Crystal; Symmetry; Theory; Remark; ΔH_mix relative to Mg₂Pt₃Si (R-3m) and Zn₂Pt₃Si (R-3m) [meV atom⁻¹]
rhombohedral Mg₃ZnPt₆Si₂; R3m, No. 160; rev-vdW-DF2; doubtful: it includes the strain energy of another functional's geometry; -6.682